First-principles data

formula & space group & functional & result & expt. \\
\hline
Fe4 Mg1 O8 Zn1 & R3m, No. 160 & r²SCAN+U & magnetisation 0.78 T & Mg0.5Zn0.5Fe2O4 (alloy, Fd-3m): saturation magnetisation 0.35 T (ceramic) \\
Fe2Co3Ge & P-3m1 & r²SCAN & magnetisation 1.84 T; spin polarisation at Fermi level 72 % & - \\
monoclinic EuNbO4 & - & r²SCAN & magnetisation 0.91 T & - \\
Gd1 Ni2 O4 & Fd-3m, No. 227 & r²SCAN & magnetisation 1.43 T; spin polarisation at Fermi level 100 % & - \\
Ba3 O6 Ti2 & I4/mmm, No. 139 & r²SCAN+U & magnetisation 0.092 T; spin polarisation at Fermi level 38 % & - \\
orthorhombic GdVO3 & - & r²SCAN+U & magnetisation 1.01 T & - \\
Cu1 Pd7 & Fm-3m, No. 225 & r²SCAN & magnetisation 0.18 T; spin polarisation at Fermi level -25 % & - \\
Ba3 O9 Yb4 & R3, No. 146 & r²SCAN & magnetisation 0.18 T & - \\
Sr3Fe3TaSi2O14 & P321 & r²SCAN+U & magnetisation 0.19 T & - \\
Am1 Br1 O1 & P4/nmm, No. 129 & r²SCAN+rVV10 & magnetisation 1.13 T; spin polarisation at Fermi level 100 % & - \\
F5 In1 Nb1 & Imma, No. 74 & r²SCAN+rVV10 & magnetisation 0.093 T & - \\